Simulation summary

Q: What does r2SCAN give for Nb₁₅ScBa₅O₂₃F₂ (I4mm)?
A: The rigidity modulus is 91 GPa and the Young's modulus (Y) is 229 GPa.